Simulation summary

Zr2Pd5Pt5 (space group C2/m, monoclinic) | r²SCAN | computed band gap with SOC 0.00 eV
C16H20BrN (space group P21, monoclinic) | r2SCAN+rVV10 | average QTAIM charge of C 0.06 e | average QTAIM charge of H 0.02 e | average QTAIM charge of N -1.25 e | average QTAIM charge of Br -0.11 e
Cs2Hg2UCl6 (space group C2/m, monoclinic) | r2SCAN+rVV10 | CBM effective mass 49.00 m_0
La4AsTe2S (space group P2/m, monoclinic) | r2SCAN+rVV10 | bulk modulus B0 68 GPa